First-principles data

Formula; Symmetry; System; Functional; Remark; Result; expt.
cubic Al2O (aluminum(I) oxide); Fm-3m; -; DFT-r2SCAN; -; "maximum magnetic moment on an individual atom 0.51 μ_B; magnetization 0.26 T; unsigned degree of spin polarisation at EF 38 %; min(E_non-FM) − EFM 10 meV per magnetic atom"; -
orthorhombic AlB2 (aluminum diboride); Cmcm; -; DFT-r2SCAN; -; "elastic shear modulus 112 GPa; tensile modulus 277 GPa"; AlB2 (P6/mmm): Young's modulus = 500 GPa (single crystal, platelets, tensile, in platelet plane)
trigonal CaSr2H6; P-3m1; -; HSE06+D3; -; calculated Eg 1.42 eV; -
cubic Hf3LiN4; I-43m; -; r2SCAN, for the best-conducting or the mean polarisation; above a zero of ε1 at 1.78 eV that is too damped to count; energy of the lowest-lying plasmon mode for the most conducting or the mean polarization 16.19 eV; -
orthorhombic Th3Si2Se; Immm; -; DFT-r2SCAN; -; "theoretical density 8.40 g cm⁻³; E_compound − E_competing phases -25 meV/atom; atomization energy per atom 6.10 eV/atom; D(EF) 0.51 per eV per atom"; -
monoclinic AuCuDy2Sr2Te3Se3; P21/m; temperature: 300; Boltzmann equation in PET-OMat, on a structure that the potential relaxed and DFT didn't; -; "relative coherence contribution to the lattice thermal conductivity at room temperature (BTE, machine-learned potential) 43.00 %; four-phonon scattering fraction for heat-carrying phonons at room temperature (BTE, MLIP) 14.0 %; phonon MFP at 50% of cumulative κL at room temperature from the Boltzmann transport equation with an MLIP 2.6 nm; MLIP lattice thermal conductivity in the a direction at room temperature from the phonon BTE 0.36 W m-1 K-1; BTE-calculated LTC along the b axis at room temperature using a machine-learning force field (MLFF) 0.64 W m-1 K-1; c-axis phonon thermal conductivity κph at room temperature (Boltzmann transport equation, MLFF) 0.31 W m-1 K-1"; -
rhombohedral Al3CuSe; R-3m; -; DFT-PBEsol; -; K0 36 GPa; -
tetragonal InLiF2; I4/mcm; -; r2SCAN+rVV10; -; average volume per atom 14.1 Å3/atom; -
HfGeSe3; Pnma; -; r2SCAN+rVV10; -; "elastic shear modulus 16 GPa; tensile modulus 40 GPa"; -
cubic MoNb6TiC8; Fm-3m; -; DFT-r2SCAN; -; "elastic shear modulus 217 GPa; tensile modulus 528 GPa"; -
cubic SrPo (strontium polonide); Fm-3m; temperature: 300, bands: hse06, carriers: electrons, doping: 19; AMSET without the carriers' screening of phonons (r2SCAN's bands fitted to HSE06's, with spin-orbit coupling); -; "AMSET electron drift mobility at room temperature 46 cm² V⁻¹ s⁻¹; electron mobility μe at room temperature along the second-highest-mobility axis (AMSET) 46 cm² V⁻¹ s⁻¹; relative contribution of polar optical phonons to electron scattering in the pure crystal at room temperature 99 %; inverse electron lifetime due to polar phonons in the impurity-free crystal at room temperature 112.7 per ps; μn from AMSET at room temperature and 10¹⁹ electrons/cm³ 39 cm² V⁻¹ s⁻¹; AMSET n-type conductivity at room temperature for n = 10¹⁹ cm⁻³ 62 S/cm"; -
tetragonal Al10Ag3Na4Si4(001) surface; P4/nmm; -; DFT-r2SCAN; -; surface energy 0.27 J m-2; -
MgPo; P63mc; -; r2SCAN+rVV10; -; heat of formation -0.73 eV/atom; -
L12 Pb3La; Pm-3m; -; DFT-r2SCAN; -; "elastic shear modulus 17.8 GPa; tensile modulus 47.9 GPa"; -
rhombohedral ordered Zr0.5Ti0.5VO3; R3; -; r2SCAN+U; -; "elastic shear modulus 76 GPa; tensile modulus 199 GPa"; -
cubic NiCo6Mn; Fm-3m; -; DFT-PBEsol; -; "phonon-limited electrical resistivity at room temperature in the lowest-resistivity direction 19.53 μΩ cm; average transport spin polarization P (phonon scattering only) 49 %; magnitude of the mean phonon-limited current spin polarization 49 %; phonon-limited current spin polarization P, maximized over direction 49 %"; -